double perovskite TaAlSr2O6 [Fm-3m] was studied in HSE06+BSE, where its binding energy of the first direct exciton equals 0.748 eV and its refractive index n at 589 nm with electron-hole interaction equals 2.138. Within HSE06+BSE, CsCuCl2 [R-3m] is found to have a binding energy of the first direct exciton of 2.921 eV and a lowest bright exciton energy of 3.583 eV. Within HSE06+BSE, Ar [Pm-3n] is found to have a binding energy of the first direct exciton of 2.551 eV, a lowest bright exciton energy of 7.407 eV and a refractive index n at 589 nm with electron-hole interaction of 1.353. In the lab, Ar (solid, Fm-3m) shows an exciton binding energy of 2.36 eV (depends on the exciton model applied) and a refractive index of 1.29 (at 488 nm, 60 K). MgCN2 [P63/mmc] was studied in HSE06+BSE, where its binding energy of the first direct exciton equals 1.195 eV and its refractive index n at 589 nm with electron-hole interaction equals 1.890. Within HSE06+BSE, RbZn2BO3Cl2 [R32] (at 6 GPa) is found to have a binding energy of the first direct exciton of 0.776 eV, a lowest bright exciton energy of 4.908 eV and a refractive index n at 589 nm with electron-hole interaction of 1.771. NbLaCaBaO6 [I-4] was studied in HSE06+BSE (remark: doubtful), where its binding energy of the first direct exciton equals 0.856 eV, its lowest bright exciton energy equals 4.474 eV and its refractive index n at 589 nm with electron-hole interaction equals 2.230. ScHfTaO6 (scandium hafnium tantalum oxide) [P4_2nm] (uniaxial strain ∥ [100]: +4.5%) was studied in G0W0+BSE, where its binding energy of the first direct exciton equals 0.535 eV and its refractive index n at 589 nm with electron-hole interaction equals 2.233. Within HSE06+BSE, ScNbO4 (scandium niobium oxide) [C2/m] is found to have a binding energy of the first direct exciton of 0.776 eV, a lowest bright exciton energy of 4.547 eV and a refractive index n at 589 nm with electron-hole interaction of 2.175. Ti2SiO6 [C2] was studied in G0W0+BSE, where its binding energy of the first direct exciton equals 1.458 eV, its lowest bright exciton energy equals 5.545 eV and its refractive index n at 589 nm with electron-hole interaction equals 1.785. Within HSE06+BSE, Li2GeO3 [Cmc2_1] (in the Li2SiO3 lattice) is found to have a binding energy of the first direct exciton of 1.029 eV, a lowest bright exciton energy of 4.841 eV and a refractive index n at 589 nm with electron-hole interaction of 1.790. As measured, unstrained Li2GeO3 (orthorhombic, Cmc21) has a refractive index of 1.73 (at 589 nm). Within HSE06+BSE, ZrCaP2O8 [C2/m] is found to have a binding energy of the first direct exciton of 1.024 eV, a lowest bright exciton energy of 4.649 eV and a refractive index n at 589 nm with electron-hole interaction of 1.834. K2HfCl2I4 [C2/m] (-2.4% uniaxial strain along [001]) was studied in G0W0+BSE, where its binding energy of the first direct exciton equals 0.964 eV, its lowest bright exciton energy equals 3.532 eV and its refractive index n at 589 nm with electron-hole interaction equals 1.988. Within HSE06+BSE, Li2ClBr [P-4m2] (at 0.5 GPa) is found to have a binding energy of the first direct exciton of 0.820 eV, a lowest bright exciton energy of 5.551 eV and a refractive index n at 589 nm with electron-hole interaction of 1.825. Cs2HfCl4Br2 [C2/m] was studied in HSE06+BSE, where its binding energy of the first direct exciton equals 1.688 eV, its lowest bright exciton energy equals 3.688 eV and its refractive index n at 589 nm with electron-hole interaction equals 1.945. Within G0W0+BSE, AgTaF6 (silver tantalum fluoride) [P4_2/mcm] is found to have a binding energy of the first direct exciton of 2.620 eV, a lowest bright exciton energy of 6.466 eV and a refractive index n at 589 nm with electron-hole interaction of 1.536. Within HSE06+BSE, cristobalite SiO2 [P4_12_12] is found to have a binding energy of the first direct exciton of 1.240 eV and a refractive index n at 589 nm with electron-hole interaction of 1.561. In experiments on it, the refractive index is 1.484 (low-cristobalite, at 589 nm, 298 K, synthetic, mean index, white light, immersion). In experiments on SiO2 (α-quartz, P3121), the exciton binding energy is 0.6 eV (single crystal, approximate, absorption edge minus first exciton peak). InNbO4 (indium niobium oxide) [Pnc2] was studied in HSE06+BSE, where its binding energy of the first direct exciton equals 0.752 eV, its lowest bright exciton energy equals 4.385 eV and its refractive index n at 589 nm with electron-hole interaction equals 2.258. Within HSE06+BSE, LuLi2O6I [R-3] (under 8 GPa pressure) (remark: doubtful) is found to have a binding energy of the first direct exciton of 1.606 eV, a lowest bright exciton energy of 4.571 eV and a refractive index n at 589 nm with electron-hole interaction of 1.996. CsC2O2 [C2/m] was studied in HSE06+BSE, where its binding energy of the first direct exciton equals 2.903 eV. ScAlO3 (scandium aluminum oxide) [P2_1/m] was studied in HSE06+BSE, where its binding energy of the first direct exciton equals 1.330 eV, its lowest bright exciton energy equals 5.690 eV and its refractive index n at 589 nm with electron-hole interaction equals 1.918. KInW2O8 [P-3m1] was studied in HSE06+BSE, where its binding energy of the first direct exciton equals 2.307 eV, its lowest bright exciton energy equals 4.119 eV and its refractive index n at 589 nm with electron-hole interaction equals 1.805. Within HSE06+BSE, YVO4 (yttrium vanadium oxide) [I4_1/amd] (under 6 GPa pressure) is found to have a binding energy of the first direct exciton of 0.982 eV and a refractive index n at 589 nm with electron-hole interaction of 2.130. In experiments on YVO4 (I41/amd) at ambient pressure, the refractive index is 1.97 (at 800 nm). AlVO4 (aluminum vanadium oxide) [Cmcm] was studied in HSE06+BSE, where its binding energy of the first direct exciton equals 1.277 eV, its lowest bright exciton energy equals 3.471 eV and its refractive index n at 589 nm with electron-hole interaction equals 2.099. Within HSE06+BSE, GeZr3O8 [I-42m] is found to have a binding energy of the first direct exciton of 0.562 eV, a lowest bright exciton energy of 5.498 eV and a refractive index n at 589 nm with electron-hole interaction of 2.236. Ba2YTaO6 [I4/m] was studied in G0W0+BSE, where its binding energy of the first direct exciton equals 0.627 eV and its refractive index n at 589 nm with electron-hole interaction equals 2.134. wurtzite BeS [P63mc] (-1.5% biaxial strain in the (11-20) plane) was studied in HSE06+BSE (remark: doubtful: the reference from which the result counts may be unsound), where its binding energy of the first direct exciton equals 0.309 eV. Sr4Se2BrCl3 [Cm] was studied in G0W0+BSE, where its binding energy of the first direct exciton equals 0.692 eV and its refractive index n at 589 nm with electron-hole interaction equals 1.968. Within HSE06+BSE, Mg4TaNbN6 (magnesium tantalum niobium nitride) [Cm] is found to have a binding energy of the first direct exciton of 0.528 eV and a refractive index n at 589 nm with electron-hole interaction of 2.410. Cs2LiScCl6 [Fm-3m] was studied in G0W0+BSE, where its binding energy of the first direct exciton equals 1.663 eV, its lowest bright exciton energy equals 6.246 eV and its refractive index n at 589 nm with electron-hole interaction equals 1.762. BaCaTi2O6 [R3] was studied in G0W0+BSE, where its binding energy of the first direct exciton equals 1.175 eV, its lowest bright exciton energy equals 4.498 eV and its refractive index n at 589 nm with electron-hole interaction equals 2.188. Zn2KBO3Cl2 [R32] (+1.5% (0001) biaxial strain) was studied in HSE06+BSE, where its binding energy of the first direct exciton equals 1.111 eV, its lowest bright exciton energy equals 4.808 eV and its refractive index n at 589 nm with electron-hole interaction equals 1.678. Within HSE06+BSE, K3PSe3S [Cm] is found to have a binding energy of the first direct exciton of 1.338 eV.